DFT results

## beta-Ga2O3 [C2/m], Mg on Ga's site next to interstitial Ga, charge +1, spin 1/2, on the Ga site with 6 O at a mean 2.00 Å, about C1 symmetry, nucleus: Ga with 4 O at 1.82 to 2.02 Å and 1 Ga at 2.48 Å, part of the defect, 2.48 Å from the atom with the most spin
HSE06 results
remark: this charge is never the stable one
⁶⁹Ga quadrupole coupling constant: -28.4 MHz
EFG asymmetry parameter η: 0.30
integrated spin magnetization in the atom's Voronoi volume: 0.167 electrons
site-projected net spin of s character (PAW sphere): 0.039 electrons
p-orbital spin population in the atom's PAW sphere: 0.051 electrons
d-projected spin magnetization within the atom's PAW sphere: 0.031 electrons

## indium gallium oxide (amorphous, 2 In per 1 Ga), Ga atom (bonded to 4 O; 3.19 Å from the defect) at interstitial H (charge -1; as H on metal; nearest metals In at 1.8 Å, In at 2.0 Å, In at 2.1 Å, Ga at 3.2 Å and In at 3.5 Å)
HSE06 on r²SCAN geometries results
remark: such values missed their lab check; a learned potential made the glass; usually not the lowest form at this charge
C_Q (e²qQ/h) of ⁷¹Ga: 7.6 MHz

## H transfer to the surface (SiH2I2* → SiHI2* + H*) on the Si-terminated CoSi2(111) slab with a preadsorbed Co layer of 5.4 atoms nm⁻², periodic surface cell of 1.12 square nanometres
r²SCAN+rVV10//rev-vdW-DF2 results
remark: not checked against measurements; may include the slab's own magnetism; an adsorbed state may be short-lived; it may split as it lands
reaction energy E_rxn, non-interacting separate adsorbates: -0.70 eV

## fluorinated (10-10)-oriented wurtzite ZnO, fluorine areal density 11.9×10¹⁴ cm⁻², ligand transfer F* + Htfac → tfac* + HF (tfac = trifluoroacetylacetonate), which hands tfac to a top Zn atom (originally bonded to 4 F and 1 O), in-plane supercell area: 1.34 nm2
HSE06-D3(BJ)//r²SCAN+rVV10 results
remark: r2SCAN+rVV10 missed its lab check on barriers; a higher saddle may lie on the way; the barrier may be largely the molecule's release from another site; the surface is metastable, as it has a lower form
activation energy from the adsorbed state: 0.48 eV
transition state energy with respect to the separated reactants: -0.33 eV
transition-state energy relative to the adsorbed products: 0.26 eV
overall activation energy with desorption included, taken as the largest climb from any state to a later one: 0.48 eV

## Pca21-phase Hf0.5Zr0.5O2 doped with 12.5% Gd and 6.25% Si (cation-site basis) and containing 3.12% compensating O vacancies (O-site basis), zero stress, one Hf13Zr13Gd4Si2O62 special quasirandom structure (SQS)
LDA results
remark: not checked against measurements; a more distorted form of the stress-free polar phase is lower
BH: 200 GPa
Hill-averaged shear modulus: 86 GPa

## F in an interstitial site of the Σ3 (111)[1-10] symmetrical tilt boundary in CsCl-structured RuAl, 1 solute atom per 0.62 nm²
RPBE results
remark: not checked against measurements; the fracture surfaces are metastable; the host has moments that may be an artifact
Rice-Wang strengthening energy per solute atom (positive = strengthening, negative = embrittling), solute left at its as-cleaved site: -2.82 eV

## hexagonal titanium silicon carbide [No. 194], vacancy-mediated migration of Ga, substitutional on the Si site, paired with V_Si
RPBE on r²SCAN geometries results
remark: the same calculation in r2SCAN missed its lab check; diffusion in real samples may be far faster
activation energy of diffusion with equilibrium vacancies, referenced to bulk Si: 2.83 eV

## gaseous PdF(hfac), name: fluoro(hexafluoroacetylacetonato)palladium
ωB97M-V without VV10//ωB97X-D3(BJ) results
molecular dipole moment: 3.24 D

## initially bare rutile SnO2(110), after replacing 1.6 O per nm² by S, in-plane supercell area: 1.29 nm2
rev-vdW-DF2//r²SCAN+rVV10 results
remark: sensitive to the slab's thickness
vacuum-level shift ΔE_vac from the unmodified surface, with the slab-interior potential as reference: 0.01 eV

## one added water molecule (whole or as two hydroxyls) in amorphous In-Zn oxide (In:Zn = 5:1), at a site beside a void where it rests at charge 0 as two hydroxyls, with O bonded to Zn at 2.00 Å, In at 2.27 Å, In at 2.28 Å, and O bonded to Zn at 2.10 Å, In at 2.20 Å, In at 2.22 Å
HSE06 results
remark: a learned potential made the glass; not checked against measurements, and a related check on crystals missed; one site in one model; includes a lasting rearrangement of the glass
E_2OH − E_molecule: -0.75 eV

## product complex of the gas-phase abstraction Pt(MeCp)(CH3)3 + O → Pt(MeCp)(CH2)(CH3)2 + OH, triplet state
PW6B95-D3(BJ)//ωB97X-D3(BJ) results
remark: not checked against measurements
relative enthalpy at 298 K (vs. separated reactants): -41.9 kJ/mol

## reaction Al(N(CH3)2)3* → Al(N(CH3)2)2* + N(CH3)2* on Al-terminated θ-CuAl2(001) precovered with 2.2 hfac per nm², 1.83 nm² cell, hfac: hexafluoroacetylacetonate
harmonic transition-state theory on optB88-vdW//rev-vdW-DF2 results
remark: the same calculation in rev-vdW-DF2 missed its lab check on clean surfaces' barriers; the layer has a lower arrangement that the search missed; the surface itself rearranges; the layer rearranges into a higher form than its reference, and a lower one may exist; the search may have missed a lower arrangement of the layer; may be too fast, as any rise to the separated fragments isn't counted
log10 of the unblocked reaction probability per gas-surface encounter at 300 °C (no blocking by the layer): -9.7

## IGZO, O knock-on, layered, Ga/Zn ordering, b < a < c, PKA with 1 Ga and 3 In nearest neighbours, 182 atoms at 0 K, fired in the [-0.93 1 -0.13] direction, 51° from the closest bond, track passing 0.7 Å from the O atom 3.3 Å ahead, one simulation of a 20.6 eV kick
r²SCAN molecular dynamics results
remark: may be off, as a trajectory didn't conserve energy well
distance of the primary knock-on atom (PKA) from its initial position at 312.97 fs: 5.34 angstrom
distance of the primary knock-on atom (PKA) from its initial position at 470.46 fs: 5.29 angstrom

## α-cristobalite SiO2(101) with a single-silanol density of 4.9 nm⁻², reaction O-H* + SiMe4 → O-SiMe3* + CH4 (first ligand exchange), computational cell spanning 1.63 nm^2
HSE06-D3(BJ)//r²SCAN+rVV10 with a ωB97M-V cluster correction results
remark: r2SCAN+rVV10 missed its lab check on barriers
activation energy from the adsorbed state: 1.91 eV
TS energy relative to isolated reactants: 1.44 eV
reverse energy barrier from the product state before desorption: 3.29 eV
effective barrier with desorption included (largest climb from any state to a later one along the reaction path): 1.91 eV

## interstitial O near the interface of amorphous HfO2 on amorphous Al2O3, 0.9 Å into the amorphous HfO2 from interface 1, bonded to 1 Hf + 1 O at charge +2, bonded to 2 Al + 1 Hf at charge -2
HISS results
remark: one site in one model; includes a wider rearrangement of the stack; not converged with the cell's size; its depth differs with its charge; the same calculation in HSE06 missed its lab check
Et − Ev (0/-2), a-HfO2: 2.13 eV

## (0001)-oriented wurtzite-type Zn0.67Mg0.33O between W-terminated WN(0001) electrodes at zero bias, 8 cation monolayers, ordered supercell with zigzag chains of the less abundant cation, NiAs-type WN strained to match the film in-plane, single-domain
PBEsol with a finer k-mesh on r²SCAN+rVV10 geometries results
remark: the same calculation in r2SCAN+rVV10 missed its lab check; an interface reacted; carriers spilled into the film in r2SCAN+rVV10, so barriers and fields reflect a pinned band edge, not the interface; includes any change in the interface's bonding
electron barrier change ΔΦn upon polarization switching (away from the electrode minus toward it): 0.20 eV